Calculated properties

compound & space group & case & method & remark & result & observed \\
\hline
CdSnSCl2 & Cmcm & Se substituting for Cl, 1 in 12 & r²SCAN+rVV10 & - & calculated widest gap near the Fermi level 2.378 eV; calculated gap between filled and empty levels 0.000 eV & undoped CdSnSCl2 (orthorhombic): band gap 2.87 eV \\
lithium oxide & Fm-3m & nickel substituting for lithium, 1 of 32 replaced & r²SCAN+rVV10 & doubtful: the run may have ended in a false, metastable or unconverged electronic or spin state & substitution energy 4.4 eV & - \\
ordered TiTa0.5Nb1.5 & P-1 & (010)-oriented surface, 10.7 Å thick film & PET-OMAD-S (machine-learned potential) & - & surface energy 2.2 J/m² & - \\
La8P4Se3 & C2/m & - & HSE06 & - & density of states within about 0.4 eV of the Fermi level 0.430 states/eV per atom & - \\
NiZn3Zr4 & P4/mmm & (110)-oriented surface, 4.6 Å thick film & r2SCAN & - & work function 3.8 eV & - \\
YSc2Ni3 & P4/mmm & (110) surface, 4.5 Å film & PBEsol & - & work function 3.1 eV & - \\
AgCu3 & Imma & (110) surface, 7.9 Å film & PBEsol & - & surface energy 1.6 J/m² & - \\
Co2PdAl3 & P4/mmm & (110) surface, 4.0 Å film & GAM & - & work function 4.6 eV & - \\